Simulation summary

Calculations on Si substituting for Ge (9-fold site) in LaRh6Ge4 in P-6m2 (8.33% Si) with PBEsol+SOC yield an average DOS within approximately ±0.4 eV of the Fermi level of 0.412 states/eV per atom.
With DFT-r2SCAN, we obtain for a neutral vanadium antisite on the chromium site in VCr₄Al in F4̄3m (periodic cell with 24 atoms) an average DOS within approximately ±0.4 eV of the Fermi level of 0.591 states/eV per atom.
Calculations on LiNiH₃ in R3̄m with DFT-r2SCAN yield an average DOS within approximately ±0.4 eV of the Fermi level of 0.139 states/eV per atom.
Calculations on the TiW₄(101) surface in I4/m (8.6 Å thick layer) with r2SCAN+SOC yield a specific surface energy of 3.66 J/m².